Simulation summary

| Compound | System | Method | Remark | min E_seg vs. substitutional solute in bulk CuAl2 (E_seg < 0: segregation favored) [eV] |
|---|---|---|---|---|
| P substituting Cu at the metastable Σ5 (310)[001] symmetrical tilt grain boundary of θ-CuAl2 | 1 solute atom per 0.91 nm² | PBEsol | not checked against measurements; the solute relaxes over 1 Å off that site | -0.40 |